| compound | system | theory | remark | binding energy Eb of the germanium 3d5/2 level with respect to the vacuum level of the surface without adsorbates (calibrated to one measured line) [eV] | germanium 3d5/2 core-electron binding energy shift (ΔCEBE) from the same level in the substrate [eV] |
|---|---|---|---|---|---|
| bare Ge(100) p(2×2) surface with tilted dimers | surface Ge atom (bonded to 3 Ge, and to C and Al of the adsorbate; 0.4 Å below the adsorbate-free surface's top heavy atom) beside intact adsorbed AlMe3, at a coverage of 0.78/nm² | HSE06 ΔSCF on r2SCAN+rVV10 geometries | its lab check passed, but had no case like this; a 3p hole stands in for the 3d one; at best metastable, as a reacted form is lower | 34.34 | 0.51 |
| clean Si0.5Ge0.5(100)-p(2×2) with buckled dimers | surface Ge atom (bonded to 3 Si, and to C of the adsorbate; 0.5 Å below the adsorbate-free surface's top heavy atom) beside intact adsorbed RuCp2, at a coverage of 0.82/nm² | PBEsol ΔSCF on r2SCAN+rVV10 geometries | its lab check passed, but had no case like this; one random arrangement of the alloy; partly dissociated, with a bond stretched by over 18%; a 3p hole stands in for the 3d one | 33.90 | -0.02 |